Computed values

## Al4Au3Ag (I4mm)
PET-OMAD-S (machine-learned potential) results
remark: doubtful: the cell and its end members may not have kept one structure
energy of mixing from AuAl and AgAl in the P4/nmm structure: 3.471 meV/atom

## Al2AuAg (P4mm)
DFT-r2SCAN results
remark: doubtful: the cell and its end members may not have kept one structure
energy of mixing from AuAl and AgAl in the P4/nmm structure: 10.89 meV/atom